According to PBEsol, InAl2P2Sb in P3m1 has a mean electron effective mass of 0.11 electron masses.
According to PBE+D3(BJ), ordered K1.5Na0.5TeO3 in #147 (-2.4% biaxial strain in the (0001) plane) has a mean electron effective mass of 1.16 electron masses.
At the WC level, InAlO3 in R3c shows a mean electron effective mass of 0.28 electron masses.
At the mBJ level, Ga2SeS in P63mc shows a mean electron effective mass of 0.56 electron masses.
At the PBEsol level, LiAlTi2O6 in #25 (remark: doubtful: the cells may differ in a second way, such as a distortion that only some of them made, so their differences needn't come from the stated change) shows a mean electron effective mass of 1.98 electron masses.
According to mBJ, ordered In0.5GaAl0.5O3 in #8 has a mean electron effective mass of 0.36 electron masses.
At the PW91 level, a two-dimensional structure of lead sulphide (PbS) shows a mean electron effective mass of 0.16 electron masses.
At the PBEsol level, PbCdSSe in #160 (at 2 GPa) shows a mean electron effective mass of 0.21 electron masses.
According to PBE+D3(BJ), HfSnS4 in #156 (+2% biaxial strain in the (0001) plane, other dimensions held) has a mean electron effective mass of 0.60 electron masses.
At the LDA level, HfSSe in #12 (remark: doubtful: the gap is so narrow that the bands may be inverted) shows a mean electron effective mass of 0.40 electron masses.
At the LDA level, ordered Bi2S1.5Te1.5 in #160 (-1% uniaxial strain along [1-100]) (remark: doubtful: the gap is so narrow that the bands may be inverted) shows a mean electron effective mass of 0.26 electron masses.
According to WC, Ba2In2O5 in Ima2 has a mean electron effective mass of 0.24 electron masses.
According to GLLB-SC, pyrite-type ruthenium disulphide in #205 (at 9 GPa) has a mean electron effective mass of 0.41 electron masses.
According to optB88-vdW, ordered Hg0.25Zn0.75S0.75Se0.25 in #156 has a mean electron effective mass of 0.12 electron masses.
At the PBE level, MgCaO2 in #166 shows a mean electron effective mass of 0.36 electron masses.
According to PBE+D3(BJ), ordered MgGe0.5Si0.5O3 in #9 has a mean electron effective mass of 0.43 electron masses.
According to LDA, In2Al3N5 in R-3m (+2.4% biaxial strain in the (0001) plane) has a mean electron effective mass of 0.31 electron masses.
At the r2SCAN level, ordered Sn0.25Ge0.5Si0.25O2 in #12 (-0.5% biaxial strain in the (001) plane) shows a mean electron effective mass of 0.29 electron masses.
At the PBE level, ordered Mg0.75Zn0.25O in #221 (-4.5% uniaxial strain along [111], other dimensions held) shows a mean electron effective mass of 0.28 electron masses.
At the r2SCAN level, a two-dimensional structure of antimony(III) sulfide (Sb2S3) (on the lattice of Sb2Se3) shows a mean electron effective mass of 0.17 electron masses.
At the optB88-vdW level, Sr3Ti2SnO9 in #123 shows a mean electron effective mass of 0.63 electron masses.
At the BLYP level, La2ScAlO6 in #148 (+0.8% biaxial strain in the (0001) plane) shows a mean electron effective mass of 2.87 electron masses.
At the r2SCAN level, cristobalite-type BPO4 in I-4 (+1% uniaxial strain along [100], other dimensions held) shows a mean electron effective mass of 0.56 electron masses.
At the PBE+D3 level, ordered In0.8Al0.2N in #12 (+2% biaxial strain in the (001) plane) shows a mean electron effective mass of 0.09 electron masses.
According to PBE, Mg5Zn2O7 in C2/m has a mean electron effective mass of 0.29 electron masses.
At the PBEsol level, Li4GeCO6 in #5 (at 4 GPa) shows a mean electron effective mass of 1.37 electron masses.
According to PBEsol, SrPdF4 in #140 (on the lattice of BaPdF4) has a mean electron effective mass of 1.91 electron masses.
According to r2SCAN, Ba2ZrTiO6 in Fm-3m has a mean electron effective mass of 0.67 electron masses.
At the LDA level, MgSiO3 in Pbcn (-4.5% biaxial strain in the (010) plane, other dimensions held) shows a mean electron effective mass of 0.46 electron masses.
At the PBEsol level, a two-dimensional structure of BiSb3Te6 shows a mean electron effective mass of 0.09 electron masses.
At the PBE level, a two-dimensional structure of tin(IV) sulfide (SnS2) shows a mean electron effective mass of 0.40 electron masses.
At the PBEsol level, ScPb2TaO6 in P4/mmm (remark: doubtful) shows a mean electron effective mass of 0.44 electron masses.